{"formula": "amorphous SiO2 with 4.1 OH/nm²", "case": "MoO2Cl2 adsorbed on a full inhibitor layer of (dimethylamino)trimethylsilane (bound by SiMe3(NMe2) + H* → SiC3H9* + C2H7N; 2.8 per nm²), 1.45 nm² slab cell, gas phase at 10 Pa", "xc": "transition-state theory on r2SCAN+rVV10", "remark": "not checked against measurements; one patch of a glass that a learned potential made; the slab has a lower form; with estimated vibrations", "log10 of the equilibrium fractional coverage by the intact molecule, ignoring reactions (400 °C)": -10.0}